r2SCAN+rVV10 run on triclinic C16H13Br4N in P-1 finished: formation energy = -0.01 eV per atom
r2SCAN+rVV10 run on orthorhombic Ca2SnS4 in Ama2 finished: formation energy = -1.56 eV per atom
r2SCAN+U+rVV10 run on tetragonal SrCaCuO2Br2 in I4mm finished: formation energy = -2.23 eV per atom
DFT (r2SCAN) run on hexagonal SrHf3N4 in P63/mmc finished: formation energy = -1.76 eV per atom
r2SCAN+rVV10 run on rhombohedral CsCl3 in R-3m finished: formation energy = -1.33 eV per atom
DFT (r2SCAN) run on tetragonal LaRuAs2 in I4/mmm finished: formation energy = -1.01 eV per atom
DFT (r2SCAN) run on CuHgPtO4 in Imma finished: formation energy = -0.61 eV per atom
r2SCAN+U+rVV10 run on TlYCo2Cl8 in R-3 finished: formation energy = -1.54 eV per atom